Within DFT-HSE06, interstitial H near the interface of amorphous Al2O3 on bixbyite In2O3(001) (2.6 Å into the bixbyite In2O3 from interface 2, bonded to 1 O at charge +1, bonded to 1 In at charge -1) (remark: one site in one model; one charge is only metastable; this method missed its lab check) is found to have a transition level above valence band of bixbyite In2O3 (+1/0) of 5.43 eV, a transition level below conduction band of bixbyite In2O3 (+1/0) of -2.83 eV, a transition level above valence band of amorphous Al2O3 (+1/0) of 4.99 eV, a transition level below conduction band of amorphous Al2O3 (+1/0) of 0.45 eV, a transition level above valence band of bixbyite In2O3 (+1/-1) of 3.80 eV and a transition level below conduction band of bixbyite In2O3 (+1/-1) of -1.20 eV.